DFT results

Q: What does HSE06 ΔSCF on r2SCAN+rVV10 geometries give for a C atom (in C16H41HfN4; bonded to 2 H, N and C; C-N 1.49 Å, C-C 1.51 Å; one of 3 alike) of reacted Hf(NEt2)4 (turned into C16H41HfN4 (with H from the slab, on O)) on amorphous SiO2 surface with OH at an areal density of 4.1 nm⁻² (areal coverage of 0.34 per square nanometer) (remark: not checked against measurements; one small patch, and a learned potential made the glass; the surface is metastable, as it has a lower form; other products may be lower)?
A: The core-level C 1s binding-energy shift (relative to C bonded to 2 H, N and C in gaseous Hf(NEt2)4) is 0.88 eV.

Q: What does HSE06 ΔSCF on r2SCAN+rVV10 geometries give for a C atom (in C13H17Hf; bonded to 3 H and C; one of 2 alike) of the adsorbed product of the step O-H* + Hf(MeCp)2Me(OMe) → O-Hf(MeCp)2Me* + MeOH on surface-hydroxylated m-HfO2(-111) (2.3 OH_t and 2.3 OH_br per nm²) (areal coverage of 0.76 per square nanometer) (remark: not checked against measurements; the product may have lower forms)?
A: The core-level C 1s binding-energy shift (relative to C bonded to 3 H and C in gaseous Hf(MeCp)2Me(OMe)) is -0.65 eV.

Task: estimate the PBEsol ΔSCF on r2SCAN+rVV10 geometries result for a C atom (bonded to H, 2 C and Co; one of 5 alike) of intact adsorbed CoCp(CO)2 on bare α-Al2O3(0001) (coverage 0.73 per nm²) (remark: not checked against measurements).
Answer: core-level C 1s binding-energy shift (relative to C bonded to H, 2 C and Co in gaseous CoCp(CO)2) -0.17 eV

Q: What does PBEsol ΔSCF on r2SCAN+rVV10 geometries give for a C atom (in C4H12NSi; bonded to 3 H and Si; one of 2 alike) of reacted SiMe3(NMe2) (split into C4H12NSi (on Ir and O) and CH3 (on O)) on Ir(111) with one fcc-bound O atom per four top-layer Ir atoms (2×2 periodicity) (areal coverage of 0.98 per square nanometer) (remark: not checked against measurements; other products may be lower; the hole is probably overscreened in this small cell)?
A: The core-level C 1s binding-energy shift (relative to C bonded to 3 H and Si in gaseous SiMe3(NMe2), after adding the adsorbate-free surface's work function) is 0.16 eV.

Task: estimate the RPBE ΔSCF on r2SCAN+rVV10 geometries result for a C atom (in C3H7Si; bonded to 2 H, C and Si) of reacted Si(nPr)Cl3 (split into C3H7Si (on Mo) and 3 × Cl (on Mo)) on adsorbate-free Mo(110) (areal coverage of 0.89 per square nanometer) (remark: not checked against measurements; other products may be lower).
Answer: core-level C 1s binding-energy shift (relative to C bonded to 2 H, C and Si in gaseous Si(nPr)Cl3, after adding the adsorbate-free surface's work function) -2.21 eV

Task: estimate the r2SCAN ΔSCF on r2SCAN+rVV10 geometries result for a C atom (bonded to H and 2 N; C-N 1.33 to 1.35 Å) of intact adsorbed 1,2,4-triazole on Ru(0001) surface with a monolayer of hydrogen adsorbed at fcc hollow sites (areal coverage of 0.99 per square nanometer) (remark: not checked against measurements).
Answer: core-level C 1s binding-energy shift (relative to C bonded to H and 2 N in gaseous triazole, 1.32 and 1.36 Å from its heavy neighbours, after adding the adsorbate-free surface's work function) -1.17 eV, initial-state part of the C 1s shift (relative to C bonded to H and 2 N in gaseous triazole, 1.32 and 1.36 Å from its heavy neighbours, after adding the adsorbate-free surface's work function) 1.33 eV and final-state (screening) part of the C 1s shift (relative to C bonded to H and 2 N in gaseous triazole, 1.32 and 1.36 Å from its heavy neighbours, after adding the adsorbate-free surface's work function) -2.50 eV